DFT results

| Compound | System | Functional | Remark | ¹⁷O quadrupole coupling constant (C_Q) [MHz] | η (EFG) |
|---|---|---|---|---|---|
| amorphous-phase InGaZnO₄ | O atom (of a hydroxyl; neighbours Zn at 2.08 Å (which has 4 O), In at 2.22 Å (6 O), Zn at 2.26 Å (5 O); H at 0.969 Å; 0.97 Å from the defect) at interstitial H (charge -1; as a hydroxyl; nearest metals Zn at 2.4 Å, Zn at 2.5 Å, In at 2.6 Å, Zn at 3.0 Å and Ga at 3.4 Å) | r²SCAN | such values missed their lab check; a learned potential made the glass; metals trap two of the electrons, and in HSE06 such forms are almost never as stable as charge +1 | -6.64 | 0.56 |